DFT results

1. MoW2TiS8 (Pmm2, orthorhombic): GFN1-xTB (tight binding) lowest optical phonon frequency at Γ (imaginary shown as negative) 20.97 1/cm
2. ordered In0.5Ga0.5Se (R3m, rhombohedral), (0001)-plane biaxial strain: +2%: PBE+D3(BJ) lowest optical phonon frequency at Γ (imaginary shown as negative) 45.57 1/cm
3. GeSiO4 (Cmmm), +3% uniaxial strain along [010], other dimensions held: DFT (PBEsol) lowest optical phonon frequency at Γ (imaginary shown as negative) 184.0 1/cm, mean high-frequency relative permittivity 3.975
4. cinnabar-type HgSe (P3121), +3% biaxial strain in the (10-10) plane: DFT (PBEsol) lowest optical phonon frequency at Γ (imaginary shown as negative) 22.45 1/cm
5. L10-ordered GaMn, pressure: 9 GPa: DFT-LDA lowest optical phonon frequency at Γ (imaginary shown as negative) 220.0 1/cm
6. Hf2LaCsO6 (P4/mmm, tetragonal): MACE-MPA-0 (machine-learned potential) lowest optical phonon frequency at Γ (imaginary shown as negative) -78.28 1/cm
7. Ni2KSe2 (I4/mmm, tetragonal), (001)-plane biaxial strain: +2%: DFT (r2SCAN) lowest optical phonon frequency at Γ (imaginary shown as negative) -35.50 1/cm
8. 2H-NbS2 (P63/mmc), at 4 GPa: PBE+D3(BJ) lowest optical phonon frequency at Γ (imaginary shown as negative) 21.43 1/cm
9. Co4MgO5 (I-4m2, tetragonal): rigid-ion Morse (force field) lowest optical phonon frequency at Γ (imaginary shown as negative) 93.19 1/cm
10. Sn2PbSeTe2 (P3m1): PET-OMat-S (machine-learned potential) lowest optical phonon frequency at Γ (imaginary shown as negative) 32.68 1/cm
11. PtZrS2Se2, 2D slab, biaxial strain ε∥ = +0.75%: GFN1-xTB (tight binding) (remark: doubtful: this method may have relaxed the cell to another structure than the given one) lowest optical phonon frequency at Γ (imaginary shown as negative) 53.62 1/cm
12. CuPt-ordered Ga0.5Al0.5As (R3m, rhombohedral), uniaxial [0001] strain of -1.5%: DFT (PBEsol) lowest optical phonon frequency at Γ (imaginary shown as negative) 60.50 1/cm
13. Ni6Pd2GeSi7 (Pm, monoclinic): MACE-MPA-0 (machine-learned potential) lowest optical phonon frequency at Γ (imaginary shown as negative) 91.07 1/cm
14. Cd3Y (Fm-3m, cubic), pressure: 1 GPa: PET-OMat-S (machine-learned potential) lowest optical phonon frequency at Γ (imaginary shown as negative) 96.51 1/cm
15. KSr2AsI2 (P-6m2): PET-MAD-S 1.6 (machine-learned potential) lowest optical phonon frequency at Γ (imaginary shown as negative) 43.39 1/cm
16. Bi2O2Se (I4/mmm, tetragonal), uniaxial [001] strain of -3%: DFT (PBEsol) lowest optical phonon frequency at Γ (imaginary shown as negative) 58.04 1/cm
17. ordered CdS0.5Se0.5 (R3m, rhombohedral), (0001)-plane biaxial strain: -3%, cell clamped out of plane: SevenNet-l3i5+D3(BJ) (machine-learned potential) lowest optical phonon frequency at Γ (imaginary shown as negative) 15.73 1/cm
18. ZnO (P63mc): DFT (PBE) lowest optical phonon frequency at Γ (imaginary shown as negative) 68.89 1/cm
19. Hf2CaSrO6 (Cmmm, orthorhombic): PBE+U lowest optical phonon frequency at Γ (imaginary shown as negative) -100.5 1/cm
20. Cd4Hg4S7Se (Pm): Stillinger-Weber (force field) lowest optical phonon frequency at Γ (imaginary shown as negative) 45.04 1/cm
21. ThB2C (R-3m, rhombohedral): DFT (r2SCAN) lowest optical phonon frequency at Γ (imaginary shown as negative) 95.96 1/cm
22. Ga3Y (Pm-3m, cubic): DFT (PBEsol) lowest optical phonon frequency at Γ (imaginary shown as negative) 90.33 1/cm
23. ordered Sn0.25Ge0.375Si0.375 (P3m1, trigonal): GFN1-xTB (tight binding) lowest optical phonon frequency at Γ (imaginary shown as negative) 29.14 1/cm
24. BC2N (P2221), -2.4% biaxial strain in the (010) plane: DFT (PBE) lowest optical phonon frequency at Γ (imaginary shown as negative) 697.8 1/cm, mean high-frequency relative permittivity 5.589
25. Zr2NbO6 (P-3m1, trigonal): DFT (PBEsol) lowest optical phonon frequency at Γ (imaginary shown as negative) 112.3 1/cm
26. Ga4Na (I4/mmm, tetragonal): DFT (r2SCAN) lowest optical phonon frequency at Γ (imaginary shown as negative) 59.63 1/cm
27. TiPt2Se6 (P-3m1): GFN1-xTB (tight binding) lowest optical phonon frequency at Γ (imaginary shown as negative) -54.53 1/cm
28. Ti2ScKO6 (I-42m, tetragonal): DFT (PBE) lowest optical phonon frequency at Γ (imaginary shown as negative) -198.7 1/cm
29. In3AlGa4As8 (R3m, rhombohedral): DFT-LDA lowest optical phonon frequency at Γ (imaginary shown as negative) 39.58 1/cm
30. PbSc2MgO6 (Imm2, orthorhombic): SevenNet-l3i5+D3(BJ) (machine-learned potential) lowest optical phonon frequency at Γ (imaginary shown as negative) 42.24 1/cm
31. SnCdS2 (R-3m, rhombohedral): DFT (PBEsol) lowest optical phonon frequency at Γ (imaginary shown as negative) 71.05 1/cm
32. ordered AlSe0.5S0.5 (P-3m1, trigonal): DFT-LDA lowest optical phonon frequency at Γ (imaginary shown as negative) 23.19 1/cm